[PBE+D3(BJ)] rhombohedral CuInAsCl in R3m, no. 160: heat of formation = -0.08 eV per atom
[SevenNet-l3i5 (machine-learned potential)] tetragonal Sr2HfTiO6 in P4/mmm, no. 123: heat of formation = -3.24 eV per atom
[PBEsol] tetragonal TiVO4 in I-4m2, no. 119: heat of formation = -2.76 eV per atom
[PBE] orthorhombic CuGaAsF in I212121, no. 24: heat of formation = -0.70 eV per atom
[PW91] Ta4OsFe2Ir in R-3m (remark: doubtful: it includes the strain energy of another functional's geometry): heat of formation = -0.24 eV per atom
[LDA] tetragonal AsGaAl2N4 in P-42m, no. 111: heat of formation = -0.74 eV per atom
[LDA] hexagonal MoReS4 in P-6m2, no. 187: heat of formation = -0.78 eV per atom
[r2SCAN] monoclinic Hf8C3N3 in C2/m, no. 12, ordering with C2/m symmetry, 67% of pairs unlike: heat of formation = -1.36 eV per atom
[SCAN] Ca2HfZrO6 in P4/mmm (remark: doubtful: it includes the strain energy of another functional's geometry): heat of formation = -3.54 eV per atom
[rSCAN] orthorhombic GeSi3O8 in Fmm2, no. 42 (remark: doubtful: it includes the strain energy of another functional's geometry): heat of formation = -2.59 eV per atom
[PBE+U] trigonal BaNi2Si2O8 in P-3m1, no. 164: heat of formation = -2.32 eV per atom
[PBEsol] ZrNbCN in P4/mmm, P4/mmm order with 33% unlike pairs (remark: doubtful: it includes the strain energy of another functional's geometry): heat of formation = -1.19 eV per atom
[r2SCAN] tetragonal KAlNb2O6 in P4/mmm, no. 123: heat of formation = -2.35 eV per atom
[PBE] monoclinic V3WO8 in P2/m, no. 10 (remark: doubtful: it includes the strain energy of another functional's geometry): heat of formation = -2.29 eV per atom
[PET-MAD-S 1.6 (machine-learned potential)] tetragonal LaPd2Sb2 in P4/nmm, no. 129: heat of formation = -0.95 eV per atom
[r2SCAN] trigonal W4S3Se5 in P3m1, no. 156, ordering with P3m1 symmetry, 25% of pairs unlike (remark: doubtful: it includes the strain energy of another functional's geometry): heat of formation = -0.69 eV per atom
[LDA] rhombohedral Nb2CB in R-3m, no. 166: heat of formation = -0.61 eV per atom
[PBE+D3(BJ)] monoclinic Sc3SbSe3Te3 in Pm, no. 6: heat of formation = -1.09 eV per atom
[LDA] rhombohedral Mg2HfGeO6 in R3, no. 146 (remark: doubtful: it includes the strain energy of another functional's geometry): heat of formation = -2.94 eV per atom
[PW91] Sn8S3Se5 in C2/m: heat of formation = -0.50 eV per atom
[PBE] cubic SrVO3 in Pm-3m: heat of formation = -2.75 eV per atom
[PBE] rhombohedral Hf2Zr3N5 in R-3m, no. 166: heat of formation = -1.71 eV per atom
[LDA] hexagonal WSSe in P-6m2, no. 187 (remark: doubtful: it includes the strain energy of another functional's geometry): heat of formation = -0.81 eV per atom
[r2SCAN] CuSe, 2D form: heat of formation = -0.07 eV per atom
[LDA] trigonal GeBi2Sb2Te7 in P3m1, no. 156 (remark: doubtful: it includes the strain energy of another functional's geometry): heat of formation = -0.13 eV per atom
[rSCAN] tetragonal La2Pd2Pb in P4/mbm, no. 127 (remark: doubtful: it includes the strain energy of another functional's geometry): heat of formation = -0.90 eV per atom
[PBE+U] Ba4VRe2O12 in R-3m: heat of formation = -2.78 eV per atom
[MS2] monoclinic InGaNAs in Cm, no. 8 (remark: doubtful: it includes the strain energy of another functional's geometry): heat of formation = 0.01 eV per atom
[PBE] trigonal Ge2SbGaTe5 in P3m1, no. 156, ordering with P3m1 symmetry, 30% of pairs unlike (remark: doubtful: it includes the strain energy of another functional's geometry): heat of formation = -0.11 eV per atom
[r2SCAN] In2ScAlO4 in P-3m1: heat of formation = -2.50 eV per atom
[PET-MAD-S 1.6 (machine-learned potential)] Zr3S2Se2Te2 in C2/m (remark: doubtful: it includes the strain energy of another functional's geometry): heat of formation = -1.48 eV per atom
[revPBE] Tl3AsSe3 in R3m: heat of formation = -0.38 eV per atom